Simulation summary

r²SCAN predicts that the Au_Cu defect in Cu4AgTi [F-43m, cubic] (substitution level 1/16) has a density of states within about 0.4 eV of the Fermi energy of 0.595 states/eV per atom.
DFT-LDA predicts that the (101) facet of CoCdOS [P4/nmm, tetragonal] (10.2-Å-thick slab) has a magnetic moment per atom of 0.74 μ_B/atom.
GGA-PBEsol predicts that Pd4Pt4Mg [I4/mmm, tetragonal] has a formation enthalpy of -0.26 eV per atom.
HSE predicts that the (110) facet of CrNb2Ta2N5 [I4mm, tetragonal] (6.5-Å-thick slab) (remark: not the ground state) has a calculated band-gap energy of 0.00 eV.
HSE predicts that Pt7MoN16 [P-1, triclinic] (dopants far apart) (remark: doubtful: the moment doesn't fit the electron count, so bands are partly filled on this k-mesh) has a calculated maximum gap around the Fermi energy of 0.748 eV, a calculated electronic gap between occupied and empty levels of 0.000 eV, a total spin magnetic moment of the cell of 5.25 Bohr magnetons and a largest single-site spin moment (m_max) of 1.726 Bohr magnetons.
GGA-PBEsol predicts that a neutral Ir vacancy in NbFeIrAl [F-43m] (32-atom cell, from the pure elements) has a formation energy E_f of 1.74 eV.
PET-OMAD-S (machine-learned potential) predicts that Nb3TaS8 [Immm, orthorhombic] (remark: doubtful: the cell and its end members may not have kept one structure) has an energy of mixing ΔE_mix (reference states: NbS2 and TaS2, both in space group P42/mnm) of -2.789 meV/atom.
optB88-vdW gives the (101) facet of PbBaCl4 [P4/mmm, tetragonal] (8.2-Å-thick slab) a calculated lowest direct band-gap energy E_dir of 3.532 eV.
HSE gives the (110) facet of Sn2PbS2Se [Cmc21, orthorhombic] (5.7-Å-thick slab) an ionization energy of 5.27 eV.
GGA-PBEsol predicts that In7Ir2Ca [I4/mmm, tetragonal] has a formation enthalpy of -0.25 eV per atom.
r²SCAN+SOC predicts that the (11-20) facet of Al4PtRu3 [R-3m, rhombohedral] (6.3-Å-thick slab) has a vacuum work function of 4.77 eV.
r²SCAN predicts that Zr substituting for Ca in BaCaZnIn [F-43m] (1 in 8) has an a of 7.958 Å, an average distance from the dopant site to its 8 nearest neighbors of 3.047 Å and a relative variation of the volume per atom of -0.930 %.
DFT-LDA gives the neutral V_Te defect (site 1 of 4) in ZnCd3Te4 [Pmc21, orthorhombic] (32-atom cell, chemical potentials of the pure elements) (remark: doubtful: it includes the strain energy of another functional's geometry) a formation energy E_f of 2.97 eV.
HSE gives CrNbCN [R3m] a density of states within about 0.4 eV of the Fermi energy of 0.141 states/eV per atom, a near-EF spin polarization of -90.59 % and a largest single-site spin moment (m_max) of 2.419 Bohr magnetons.
MACE-MPA-0 (machine-learned potential) predicts that PdAuSn [I4mm] (remark: without LO-TO splitting) has an ω_max(Γ) of 134 cm⁻¹.
LDA (VWN) gives the Si_Mg defect in wolframite-type MoMgO4 (25% Si substitution) (remark: doubtful: a missing or small moment may come from starting with too little spin, or none) a total spin magnetic moment of the cell of 0.001 Bohr magnetons and a largest single-site spin moment (m_max) of 0.000 Bohr magnetons.
GGA-PBEsol gives NbMn2Ge [Ama2, orthorhombic] a formation enthalpy of -0.19 eV per atom.
PET-MAD-S 1.6 (machine-learned potential) predicts that Li2FrP [Pmmn, orthorhombic] has a ΘD (elastic) of 181.8 K.
MS-B86bl gives the Cr_V defect (next to 4 Se and 2 Te) in V2Mo2Se7Te [Cm, monoclinic] (substitution level 1/4) a density of states within about 0.4 eV of the Fermi energy of 0.211 states/eV per atom, a near-EF spin polarization of 32.84 %, a total spin magnetic moment of the cell of 4.994 Bohr magnetons and a largest single-site spin moment (m_max) of 2.441 Bohr magnetons.
HSE gives Mg3N2 [R-3c, rhombohedral] a formation enthalpy of -0.73 eV per atom. In experiments on Mg3N2 (Ia-3), the formation enthalpy is -461.2 kJ/mol (298 K).
GGA-PBEsol predicts that La5PSb4 [I4/mmm, tetragonal] has a volume of 32.2 Å^3/atom.
DFT-LDA predicts that the (11-20) surface of NiCuAl2 [R3m] (4.1 Å film) (remark: doubtful: it includes the strain energy of another functional's geometry) has a surface energy per unit area of 1.83 J/m2.
GGA-PBEsol gives Cd6S2SeTe3 [Cm, monoclinic] an average electron effective mass of 0.06 m0.
HSE gives the Zn_Pt defect in L12-ordered Pt3Cr (substitution level 1/24) a density of states within about 0.4 eV of the Fermi energy of 0.568 states/eV per atom, a near-EF spin polarization of 20.82 %, a total spin magnetic moment of the cell of 25.69 Bohr magnetons and a largest single-site spin moment (m_max) of 3.482 Bohr magnetons.
MACE-MPA-0 (machine-learned potential) gives W2Hf2C3Si [P63/mmc, hexagonal] an elastic stiffness constant C44 of 150.7 GPa and an isotropic Poisson ratio (VRH) of 0.297.
GAM gives the W_Al defect (site 3 of 3) in Al5Mo [P6322, hexagonal] (substitution level 1/30) an energy of substitution of 1.43 eV.
r²SCAN gives Al8C3N4 [R-3m] an a of 3.213 Å and a length of lattice vector c of 55.38 Å. Experimentally, it has a = 3.211, c = 55.08 Å (X-ray diffraction).
HSE gives Al substituting for Co (site 2 of 3) in Fe7Co5Ni2 [P4/mmm] (20% Al) a density of states within about 0.4 eV of the Fermi energy of 0.251 states/eV per atom, a near-EF spin polarization of -11.04 %, a total spin magnetic moment of the cell of 31.23 Bohr magnetons and a largest single-site spin moment (m_max) of 3.419 Bohr magnetons.
PBEsol+D3 gives the Cl_Te defect in In3SbTe2 [C2/m, monoclinic] (substitution level 1/10) a density of states within about 0.4 eV of the Fermi energy of 0.328 states/eV per atom.
r²SCAN gives the neutral V_O defect (4-fold site) in Al2FeBiO6 [R3, rhombohedral] (simulation box of 40 atoms) (remark: not the ground state) an average outward displacement of the defect's nearest neighbors of 0.114 Å and a greatest distance moved by any host atom of 0.235 Å.
r²SCAN predicts that CdK2GeSeS3 [Cm, monoclinic] has a formation enthalpy of -1.01 eV per atom.
r²SCAN gives In2Ti2N [C2/m, monoclinic] a calculated band-gap energy of 0.00 eV.